Simulation summary

defect chalcopyrite Ga2CdS4 (I-4) | perturbation theory (r2SCAN) | ion-clamped dielectric constant passed to AMSET: 5.4
orthorhombic GaAgTeSe (I2_12_12_1) | DD-RSH-CAM with spin-orbit coupling | calculated E_gap: 1.48 eV
monoclinic PtY6S5 (C2/m) | r²SCAN | ρ_ph(300 K) along the best-conducting direction (r2SCAN): 52.96 uOhm cm
tetragonal PbMgPr (I4/mmm) | r²SCAN | density ρ: 7.20 g/cm3 | ΔE vs. competing phases: -69 meV atom⁻¹ | electronic DOS g(E_F): 0.39 per eV per atom